Computed values

When Cr on Ti's site in anatase TiO2 in I41/amd (net spin 1 μB at charge +1 and 2 μB at charge 0) is calculated with r²SCAN + one-dimensional multiphonon theory with HSE06 coupling (remark: the host also self-traps holes; from an extrapolated curve; such values missed their lab check badly, and real capture can be far faster), the hole-capture cross section of the 0 charge state at room temperature, direct multiphonon process is 2.8e-16 cm².
When the fluorine-hydrogen pair (F(O)–H(i)) in ordered Hf0.5Zr0.5O2 in Pc, monoclinic (on the O site with 1 Hf + 2 Zr neighbours at a mean 2.11 Å, net spin 1 μB at charge +1 and 0 μB at charge 0, in a metastable form at charge +1) is calculated with DD-r²SCAN + one-dimensional multiphonon theory with HSE06 coupling (remark: one charge is never the lowest (negative U); the host also self-traps holes; depends on where the coupling is taken; such values missed their lab check badly, and real capture can be far faster), the hole-capture cross section of the 0 charge state at room temperature, direct multiphonon process is 7.5e-16 cm².
We ran HISS + one-dimensional multiphonon theory with HSE06 coupling on tin incorporated on the lanthanum sublattice in hexagonal La2O3 (net spin 0 μB at charge +1 and 1 μB at charge 0, in a metastable form at charge 0) (remark: one charge is never the lowest (negative U); one vibration describes it poorly; from an extrapolated curve; other routes probably dominate; such values missed their lab check badly, and real capture can be far faster) and found that its σ_n(T = 300 K) for direct multiphonon capture of an electron at a defect of charge +1 is 2.1e-16 cm².
When nitrogen incorporated on the oxygen sublattice in tetragonal GeO2 (net spin 1 μB at charge +4 and 0 μB at charge +3, in a metastable form at charge +3) is calculated with r²SCAN + one-dimensional multiphonon theory with HSE06 coupling (remark: it has rearranged away from the named sites; the same atoms are lower as another defect; one charge is never the lowest (negative U); one charge would lose its carrier to a band; from an extrapolated curve; other routes probably dominate; depends on where the coupling is taken; such values missed their lab check badly, and real capture can be far faster), the σ_n(T = 300 K) for direct multiphonon capture of an electron at a defect of charge +4 is 2.1e-16 cm².